Calculated properties

formula	space group	system	theory	remark	result	experimental value
Ti3NO2	P-3m1	-	OFR2	-	V/N 10 Å³ per atom	-
C4H12Br4FeP	F-43m	+2% biaxial strain in the (001) plane, other dimensions held	rVV10	-	calculated band gap 1.0 eV	-
Rh3Zn2As	P-3m1	-	RPA@r2SCAN	-	enthalpy of formation -0.5 eV/atom	-
ScGaAl2O6	P-3m1	-	SevenNet-l3i5+D3(BJ) (machine-learned potential)	-	Hill-averaged shear modulus G_H 96.26 GPa; Hill-averaged Young's modulus 250.2 GPa; elastic stiffness coefficient c11 332.1 GPa; elastic stiffness coefficient c12 183.0 GPa; elastic stiffness coefficient c13 130.7 GPa; elastic stiffness coefficient c33 327.3 GPa	-
Co2Ni	C2/m	-	PBEsol	-	enthalpy of formation 0.0 eV/atom	-
GeBi4Se7	P-3m1	-	r2SCAN+rVV10	-	lattice parameter a 4.117 Å; c 22.80 Å; density ρ 7.252 g cm⁻³; average nearest-neighbor distance ⟨d_NN⟩ 2.865 Å	-
TlAsP2S6	P2_1	-	r2SCAN	doubtful: it includes the strain energy of another functional's geometry	enthalpy of formation -0.3 eV/atom	-
Zr2FeIr	P4/mmm	uud spin arrangement	SCAN+rVV10	-	total magnetic moment per atom 0.1 μB/atom	-
AuSn5Sb4	I4/mmm	-	LDA	-	electronic density of states near the Fermi level (within about 0.2 eV) 0.547 states/eV per atom	-
Ir3Te4	R-3m	-	LDA	-	electronic density of states near the Fermi level (within about 0.2 eV) 0.939 states/eV per atom	-
LaCo3CuC	P6/mmm	-	MS-PBEl	-	electronic density of states near the Fermi level (within about 0.4 eV) 0.659 states/eV per atom	-
TbTlS2	R-3m	-	PBEsol	-	lattice parameter a 3.970 Å; c 22.07 Å; density ρ 7.068 g cm⁻³; average nearest-neighbor distance ⟨d_NN⟩ 2.841 Å	a = 4.07, c = 22.37 Å (alpha-NaFeO2 type)
FePt2Pd6	C2/m	-	PBEsol	-	total magnetic moment per atom 0.5 μB/atom	-
ZrTaNi4Te6	Pm	-	r2SCAN+rVV10	-	calculated band gap 0.0 eV	-
AgCdF3	Pm-3m	-	PET-OMat-S (machine-learned potential)	-	Hill-averaged shear modulus G_H 11.84 GPa; Hill-averaged Young's modulus 33.34 GPa; elastic stiffness coefficient c11 111.4 GPa; elastic stiffness coefficient c12 34.86 GPa; elastic stiffness coefficient c44 3.88 GPa; ν (Hill average) 0.408	-
Ta4B3P	R-3m	-	HSE06	-	V/N 13 Å³ per atom	-